one Mn atom on a free-standing octahedral (1T) HfSe2 monolayer missing one Se atom from the upper face and a nearest Se atom from the lower face, transition-state structure for through-plane migration across the sheet
functional: r2SCAN+rVV10
remark: the spin state depends on the k-mesh; the top is a crossing of two electronic states
local magnetic moment on the Mn atom from Hirshfeld partitioning: 3.54 μB
total spin magnetic moment: 3 μB